crystal	symmetry	system	theory	remark	surface energy γ [J m⁻²]
Ta2W	Fmmm	(100) surface, 9.7 Å film	DFT (LDA)	doubtful: it includes the strain energy of another functional's geometry	3.75
trigonal MgCdS2	P3m1	(11-20) face, t_film = 8.2 Å	DFT-PBEsol	-	0.53